Calculated properties

With PBE, we obtain for ScAuGe (P63mc) (+1% biaxial strain in the (0001) plane, other dimensions held) (remark: doubtful) a density of states within about 0.2 eV of the Fermi level of 0.183 states/eV per atom.
With optB88-vdW, we obtain for ordered Hf$_{0.5}$Zr$_{0.5}$N (No. 123) a density of states within about 0.2 eV of the Fermi level of 0.317 states/eV per atom and a mean Fermi velocity of 9.959 10⁵ m/s.
Calculations on Zr$_{2}$HfC (No. 194) (on the lattice of Zr2RuC) with WC yield a density of states within about 0.2 eV of the Fermi level of 0.394 states/eV per atom.
Calculations on ZrW$_{3}$N$_{4}$ (No. 221) (on the lattice of ZrTi3N4) with r2SCAN (remark: doubtful) yield a density of states within about 0.2 eV of the Fermi level of 0.522 states/eV per atom.